Computed values

Calculations on the reaction ZrBr4* → Zr vacancy + ZrBr4(g) at a top Zr atom (originally bonded to 6 F; already out on the surface, 6.4 Å from its lattice site) on surface-fluorinated monoclinic ZrO2(-111) (F coverage: 18.0 atoms/nm²) (in a rebuilt form of the surface, 1.33 nm² cell) with rev-vdW-DF2//r2SCAN+rVV10 (remark: not checked against measurements; a state may be metastable; the surface has many rebuilt forms, and lower ones may exist; the surface is metastable, as it has a lower form) yield a desorption energy of the etching product of 1.79 eV.

Calculations on the reaction In(OiPr)* + 2 F* → In vacancy + InF2(OiPr)(g) at a top In atom (originally bonded to 6 F) on (01-12) surface of InF3 (1.17 nm² cell) with rev-vdW-DF2//r2SCAN+rVV10 (remark: not checked against measurements) yield a desorption energy of the etching product of 4.52 eV.

Calculations on the reaction CdBr2* → Cd vacancy + CdBr2(g) at a top Cd atom (originally bonded to 7 F) on (111) surface of CdF2 (1.50 nm² cell) with HSE06-D3(BJ)//r2SCAN+rVV10 (remark: not checked against measurements) yield a desorption energy of the etching product of 4.21 eV.

With rev-vdW-DF2//r2SCAN+rVV10, we obtain for the reaction Zn(dmae)* + F* → Zn vacancy + ZnF(dmae)(g) (dmae = 2-dimethylaminoethoxide) at a top Zn atom (originally bonded to 5 F) on (110) surface of ZnF2 (1.65 nm² cell) (remark: not checked against measurements) a desorption energy of the etching product of 3.91 eV.

Calculations on the reaction Zr(Me2amd)2* + 2 F* → Zr vacancy + ZrF2(Me2amd)2(g) (Me2amd = N,N'-dimethylacetamidinate) at a top Zr atom (originally bonded to 6 F) on β-ZrF4(-111) (1.80 nm² cell) with RPBE//r2SCAN+rVV10 (remark: not checked against measurements) yield a desorption energy of the etching product of -0.73 eV.

Calculations on the reaction BaH2* → Ba vacancy + BaH2(g) at a top Ba atom (originally bonded to 7 F) on (111) surface of BaF2 (1.48 nm² cell) with r2SCAN+rVV10 (remark: not checked against measurements) yield a desorption energy of the etching product of 5.83 eV.

With HSE06-D3(BJ)//r2SCAN+rVV10, we obtain for the reaction Al(CF3COO)2* + F* → Al vacancy + AlF(CF3COO)2(g) at a top Al atom (originally bonded to 3 F and 3 O) on fluorinated α-phase Al2O3(0001) with 10.2 F per square nanometre (in a rebuilt form of the surface, 1.37 nm² cell) (remark: not checked against measurements; the surface has many rebuilt forms, and lower ones may exist) a desorption energy of the etching product of 5.83 eV.

Calculations on the reaction Al(CF3COO)* + 2 F* → AlF2(CF3COO)(g) at the added Al atom (originally bonded to 5 F) on α-AlF3(01-12) with a single AlF3 ad-unit (1.92 nm² cell) with RPBE//r2SCAN+rVV10 (remark: not checked against measurements; a state may be metastable) yield a desorption energy of the etching product of 1.42 eV.